Calculated properties

orthorhombic Ta3N5, point defect Mo_i by DD-RSH-CAM (remark: a lower state may be missing; a further charge may be stable; this method missed its lab check) -> highest stable charge 6 e, lowest stable charge 0.00 e
tetragonal perovskite TiPbO3, point defect Zr_Ti, Δμ_i = 0 for all elements, relative to the elemental phases by r²SCAN with HSE06 band edges (remark: not checked against measurements) -> formation energy with Fermi level in mid gap -0.61 eV, most stable charge with Fermi level in mid gap 0.00 e
Co(acac)2 + AlH3 → CoH(acac) + AlH2(acac) (ligand exchange, gas phase), acac: acetylacetonate by transition-state theory with Eckart tunneling on ωB97M-V//ωB97X-D3(BJ) (remark: not checked against measurements; in ωB97M-V at 300 °C it's limited by collisions, so only an upper bound; one step's saddle wasn't found in DFT; overstated, as the saddle lies below the reactants) -> log10 of the rate constant in cm³ molecule⁻¹ s⁻¹ (100 °C, high-pressure limit) -9.4, log10 of the rate constant in cm³ molecule⁻¹ s⁻¹ (200 °C, high-pressure limit) -9.3, log10 of the rate constant in cm³ molecule⁻¹ s⁻¹ (300 °C, high-pressure limit) -9.3, log10 of the rate constant in cm³ molecule⁻¹ s⁻¹ (400 °C, high-pressure limit) -9.2
missing silicon atom near the interface of pseudomorphic Si0.75Ge0.25 on Si(001), 3.4 Å deep in Si0.75Ge0.25, measured from interface 1, 4-fold coordinated by Si by hybrid DFT (HSE06) (remark: one site in one model) -> net spin moment (charge state +1) 1 μB, shortest distance across the vacancy, Si-Si (charge state +1) 2.89 Å, largest Hirshfeld spin of one atom, on Si (charge state +1) 0.39 μB